First-principles data

rVV10 gives a sheet of Hf4PtS10 [C2/m] (2 layers) an electron affinity of 5.26 eV.
DFT-LDA gives a sheet of SnPt3S8 [P2/m] (1 layer) an electron affinity of 4.99 eV.
HLE16 predicts that the (010) surface of LaScNiS3 [P21/m] (7.5 Å film) has an electron affinity of 5.19 eV.
HSE06@PBE predicts that the (1 0 0) surface of Zn3SSeTe [Imm2, no. 44] (4.0 Å film) has an electron affinity of 2.98 eV.
DFT (r2SCAN) predicts that the (110) surface of anatase HfO2 [I41/amd] (8.4 Å film) has an electron affinity of 2.17 eV. Measurements on HfO2 (phase not stated) find an electron affinity of 2.5 eV.
WC predicts that the (1 0 0) surface of KAuO2 [Cmcm, no. 63] (6.5 Å film) has an electron affinity of 3.12 eV.
DFT (PBEsol) predicts that the (100) surface of NaAg2Cl3 [I4/mmm] (5.8 Å film) has an electron affinity of 3.77 eV.
r2SCAN+SOC gives the (1 0 0) surface of MgLaSn [I4/mmm, no. 139] (4.5 Å film) an electron affinity of 3.06 eV.
hybrid DFT (HSE06) predicts that the (1 0 0) surface of In5GaSb6 [C2, no. 5] (20.5 Å film) has an electron affinity of 4.00 eV.
hybrid DFT (HSE06) gives the (1 0 0) surface of Sr2HfS4 [Pbam, no. 55] (18.2 Å film) an electron affinity of 3.27 eV.
DFT (r2SCAN) predicts that a (11-20) film of Ba2AgSi (about 9 Å thick (on the ordered crystal's own axes), with Cu for the outermost Ag) (remark: doubtful: the cells may be in different spin or electronic states, so their differences needn't come from the stated change) has an electron affinity of 2.18 eV.
hybrid DFT (HSE06) predicts that a sheet of MnPt3O8 [R-3m] (2 layers) (remark: not the ground state) has an electron affinity of 5.67 eV.